Simulation summary

At the HSEsol level, a pair made of fluorine on the oxygen site and zinc on the gallium site in beta-gallia (most stable geometry for each charge state) (remark: the supercell may bias an open shell's anisotropy; not checked against measurements) shows a change in formation energy per unit tensile biaxial strain in the (001) plane for charge state +1 with the Fermi level at the valence band maximum of -127 meV/% and a strain derivative of the defect formation energy under uniaxial tension along [100], charge state +1, Fermi level at the VBM of -49 meV/%. At the DD-r2SCAN level, Ca on Y's site next to Ge on Y's site in cubic Y2O3 (Ia-3) (in its lowest form at each charge) (remark: the supercell may bias an open shell's anisotropy; not checked against measurements) shows a minimum dE_f/dε over defect orientations for biaxial tensile strain in the (001) plane, q = +2, EF at the VBM of 3 meV/%, a (dE_f/dε_∥)_max over orientations, (001) biaxial strain, tension positive, q = +2, EF = E_VBM of 67 meV/%, a strain derivative of the defect formation energy for uniaxial stress along [110] (tensile strain positive), charge state +2, EF at the VBM, minimum over defect orientations of 0 meV/% and a maximum strain derivative of the defect formation energy over orientations, uniaxial tension along [110], charge state +2, Fermi level at the VBM of 32 meV/%. According to HSE, a pair made of lanthanum on the hafnium site and an oxygen vacancy in hafnon (hafnium orthosilicate) (most stable geometry for each charge state) (remark: the supercell may bias an open shell's anisotropy; not checked against measurements) has a change in formation energy per unit tensile biaxial strain in the (001) plane for charge state -2 with the Fermi level at the valence band maximum of -197 meV/%, a strain derivative of the defect formation energy for uniaxial stress along [100] (tensile strain positive), charge state -2, EF at the VBM, minimum over defect orientations of -141 meV/% and a maximum strain derivative of the defect formation energy over orientations, uniaxial tension along [100], charge state -2, Fermi level at the VBM of -46 meV/%. According to HSE, a pair made of aluminum on the silicon site and boron on the silicon site in sinoite (disilicon dinitride oxide) (most stable geometry for each charge state) (remark: the supercell may bias an open shell's anisotropy; not checked against measurements) has a change in formation energy per unit tensile biaxial strain in the (001) plane for charge state -1 with the Fermi level at the valence band maximum of 21 meV/% and a strain derivative of the defect formation energy under uniaxial tension along [100], charge state -1, Fermi level at the VBM of -12 meV/%. At the HSE level, a pair made of aluminum on the zirconium site and nitrogen on the oxygen site in m-zirconium oxide (most stable geometry for each charge state) (remark: the supercell may bias an open shell's anisotropy; not checked against measurements) shows a change in formation energy per unit tensile biaxial strain in the (001) plane for charge state +3 with the Fermi level at the valence band maximum of -27 meV/% and a strain derivative of the defect formation energy under uniaxial tension along [100], charge state +3, Fermi level at the VBM of 12 meV/%. According to HSE, a pair made of lutetium on the hafnium site and tungsten on the hafnium site in monoclinic hafnium dioxide (P21/c, monoclinic) (most stable geometry for each charge state) (remark: the supercell may bias an open shell's anisotropy; not checked against measurements) has a dE_f/dε for biaxial strain in the (001) plane, tension positive, q = 0 of 2 meV/% and a formation energy change per unit tensile strain under [100] uniaxial stress, defect charge 0 of -3 meV/%. According to HSE, La on Zr's site next to N on O's site in HfZrO4 (Pc) (an ordered alloy, in its lowest form at each charge) (remark: the supercell may bias an open shell's anisotropy; not checked against measurements) has a change in formation energy per unit tensile biaxial strain in the (001) plane for charge state +1 with the Fermi level at the valence band maximum of -294 meV/% and a strain derivative of the defect formation energy under uniaxial tension along [100], charge state +1, Fermi level at the VBM of -136 meV/%. According to DD-r2SCAN, technetium on the germanium site in rutile germanium oxide (most stable geometry for each charge state) (remark: the supercell may bias an open shell's anisotropy; not checked against measurements) has a change in formation energy per unit tensile biaxial strain in the (001) plane for charge state +1 with the Fermi level at the valence band maximum of -66 meV/% and a strain derivative of the defect formation energy under uniaxial tension along [100], charge state +1, Fermi level at the VBM of -17 meV/%. According to r²SCAN, a pair made of yttrium on the aluminum site and the oxygen self-interstitial in alpha-aluminium oxide (most stable geometry for each charge state) (remark: the supercell may bias an open shell's anisotropy; not checked against measurements) has a change in formation energy per unit tensile biaxial strain in the (001) plane for charge state +1 with the Fermi level at the valence band maximum of -585 meV/%, a strain derivative of the defect formation energy for uniaxial stress along [100] (tensile strain positive), charge state +1, EF at the VBM, minimum over defect orientations of -242 meV/% and a maximum strain derivative of the defect formation energy over orientations, uniaxial tension along [100], charge state +1, Fermi level at the VBM of -150 meV/%. At the r²SCAN level, vanadium on the magnesium site in rock-salt magnesia (most stable geometry for each charge state) (remark: the supercell may bias an open shell's anisotropy; not checked against measurements) shows a change in formation energy per unit tensile biaxial strain in the (001) plane for charge state +1 with the Fermi level at the valence band maximum of -7 meV/% and a strain derivative of the defect formation energy under uniaxial tension along [110], charge state +1, Fermi level at the VBM of -3 meV/%. At the DD-r2SCAN level, C on Si's site next to interstitial Na in alpha-quartz SiO2 (P3221) (in its lowest form at each charge) (remark: the supercell may bias an open shell's anisotropy; not checked against measurements) shows a dE_f/dε for biaxial strain in the (001) plane, tension positive, q = 0 of -77 meV/%, a strain derivative of the defect formation energy for uniaxial stress along [100] (tensile strain positive), charge state 0, minimum over defect orientations of -42 meV/% and a strain sensitivity of the defect formation energy under [100] uniaxial tensile stress, signed maximum over orientations (q = 0) of -26 meV/%.